Calculated properties

Compound  Symmetry  System  Functional  Remark  Result
gas-phase ion-pair formation e⁻ + GeMe3(StBu) → GeMe3⁺ + StBu⁻ + e⁻  -  -  B2GP-PLYP-D3(BJ)//ωB97X-D3(BJ)  not checked against measurements  thermochemical reaction threshold ΔE(0 K) 7.70 eV
4H-SiC  P63mc  Ta on Si's site, on the 2a site with 4 C neighbours at a mean 1.88 Å, with the pure elements as reservoirs  rev-vdW-DF2 with HSE06 band edges  not checked against measurements  defect formation energy at mid-gap 2.58 eV; q minimizing the formation energy E_f(q) at E_F = E_g/2 above the VBM 1 e
Cp overlayer on the mixed Ni/Si-terminated (111) face of NiSi  -  1.54 nm² cell  RPBE//rev-vdW-DF2  not checked against measurements; the surface itself rearranges  mean formation energy per adsorbate at 3.9 per nm², against CH₄(g) and H₂(g) 6.76 eV
BH₂OC(CH₃)(CHC(CH₃)(O))* → BH₂* + acac* on Mo(110)  -  acac: acetylacetonate  harmonic transition-state theory on RPBE//rev-vdW-DF2  -  log10 k_fwd (s⁻¹) at 200 °C 8.5; log10 k_fwd (s⁻¹) at 300 °C 9.4; log10 k_fwd (s⁻¹) at 400 °C 10.1; log₁₀(k_−1/s⁻¹), reverse step, per site with θ = 1 for each reacting adsorbate, T = 300 °C 3.1; common logarithm of the reaction probability per molecule striking the surface from the gas at 300 °C 0.0
gas-phase reaction Te(vinyl)2 → Te(vinyl) + vinyl  -  -  a collision-limit estimate on r²SCAN-D4//PBE0-D3(BJ)  not checked against measurements  log10 of the upper limit to the high-pressure-limit rate constant (s⁻¹) at 200 °C -7.6; log10 of the upper limit to the high-pressure-limit rate constant (s⁻¹) at 300 °C -3.0; log10 of the upper limit to the high-pressure-limit rate constant (s⁻¹) at 400 °C 0.2
transition state (TS) of the reaction SiCl(CH₃)₃(g) + Si(NH₂)₄(g) → Si(CH₃)₃(NHSi(NH₂)₃)(g) + HCl(g)  -  singlet path, step 1 of 2; second reactant: a molecular model of an amino group; surface modeled: silicon nitride  ωB97X-D3(BJ)  -  Si–Cl distance (bond broken in the reaction) 2.32 Å; MBO(Si–Cl) for the bond broken during the reaction 0.73; H–N distance (bond broken in the reaction) 1.02 Å; MBO(H–N) for the bond broken during the reaction 0.91; Si–N separation for the bond created by the reaction 2.07 Å; Si-N Mayer bond order (bond formed by the reaction) 0.61
S substituting for Al at the (211) twin boundary in θ-CuAl2  -  most stable site, one solute atom per 0.74 nm²  r²SCAN  -  r_min(S–Cu) measured from the solute 2.34 Å; r_min(S–Al) measured from the solute 2.37 Å; Voronoi polyhedral volume of the S solute atom 16.0 Å^3
amorphous In-Ga-Zn-O (In:Ga:Zn = 2:1:1)  -  Zn atom (bonded to 4 O; 3.36 Å from the defect) at interstitial H (charge -1; as H on metal; nearest metals Zn at 1.6 Å, Zn at 1.7 Å, In at 2.6 Å, Ga at 2.9 Å and Zn at 3.2 Å)  LAK on r²SCAN geometries  such values missed their lab check; a learned potential made the glass; usually not the lowest form at this charge; includes a lasting rearrangement of the glass  ⁶⁷Zn quadrupole coupling constant (C_Q) 16.8 MHz
alpha-Al2O3  R-3c  vacancy of Al, charge -1, spin 1, about C1 symmetry, nucleus: Al with 6 O at 1.84 to 1.99 Å, 1.87 Å from the atom with the most spin, mean of 2 alike  r²SCAN on HSE06 geometries  the isotropic part lacks core polarization  ²⁷Al isotropic hyperfine coupling constant -9.50 MHz; ²⁷Al anisotropic hyperfine constant b (A∥ = a + 2b) 0.51 MHz
epitaxial Ta strained to the in-plane lattice of Pd(110)  -  2 monolayers  r²SCAN+rVV10  the program warned about an electronic state; the slab's magnetism may be an artefact  WF 4.27 eV; shortest adlayer–Pd(substrate) interatomic distance, first adlayer 2.73 Å; Bader charge per atom in the first layer 0.70 e; absolute Hirshfeld spin moment per atom of the top layer 0.40 μB; d-band centre of the outermost atomic layer, referenced to the Fermi energy 0.99 eV
gaseous Pt(OH)⁺  -  triplet, cation of: hydroxoplatinum  B2GP-PLYP-D3(BJ)//ωB97X-D3(BJ)  the singlet is spin-contaminated, so the true gap is probably about twice this  singlet–triplet electronic energy gap (E_S − E_T) 0.20 eV
zinc(II) oxide (ZnO)  -  nitrogen atom occupying an oxygen lattice site (N_O)  HSE  not checked against measurements  zero-phonon line (ZPL) for hole capture at q = -1 1.37 eV; structural relaxation energy after a defect of charge -1 captures a hole 0.63 eV; average phonon energy for hole capture in charge state -1 53 meV; lower bound on the electron–phonon coupling strength (Huang–Rhys S) for hole capture at defect charge -1 11.9; classical nonradiative hole-trapping barrier (defect charge -1 before capture) 0.22 eV; PL band maximum ħω_max for radiative capture of a VBM hole in charge state -1 0.74 eV